Computed values

- cubic aluminum antimonide (AlSb) (F-43m), vacant Al lattice site, charge state -3: PBEsol (remark: from a small supercell, whose images affect the defect strongly; a lower structure may have been missed; this charge state may not be the stable one) vacancy–Sb distance (4 nearest Sb atoms) 2.31 Å